According to RPBE//r2SCAN+rVV10, the etch step *Ga + *AsH2 + HF(g) → *Ga-F + AsH3(g) (HF turning AsH2 into AsH3; once the site has reacted with 1 HF) on GaAs(110), with one OH on each top Ga and one H on each top As (surface unit cell of 1.35 nm²) (remark: not checked against measurements; a surface atom is also pulled from its site; the surface is metastable, as it has a lower form) has an E_rxn, isolated reactants to isolated products of -0.54 eV and an energy of reaction from the isolated reactants to the adsorbed products, without desorption of 0.54 eV.

According to ωB97X-D3(BJ), gaseous ReH2 (name: rhenium dihydride) (remark: a ground state's spin is unsure) has a center-to-ligand Re-H separation of 1.759 angstrom and a θ_H-Re-H of 152 deg.

According to DFT-PBEsol, polar orthorhombic (Pca21) ZrO2 with Se on 6.25% of the anion sites (fully relaxed Zr32O60Se4 supercell, single-domain, x_1 along the long axis and x_3 along P, with P referenced to fluorite) (remark: not checked against measurements) has a piezoelectric modulus d33 of -7.0 pm/V, a piezoelectric modulus d31 of -1.3 pm/V, a piezoelectric modulus d32 of -1.0 pm/V, a piezoelectric modulus d15 of -1.8 pm/V, a piezoelectric modulus d24 of 6.8 pm/V and a d33,f with in-plane substrate clamping, along c of -7.87 pm/V.

According to scalar-relativistic LDA, the Tc + W system (two neutral atoms in free space) (lowest-lying state found, central collision (b = 0), energy in the centre-of-mass frame) (remark: not checked against measurements) has a minimum interatomic separation R_min in a collision at 300 eV of 0.935 angstrom, a minimum interatomic separation R_min in a collision at 1000 eV of 0.712 angstrom and a minimum interatomic separation R_min in a collision at 3000 eV of 0.525 angstrom.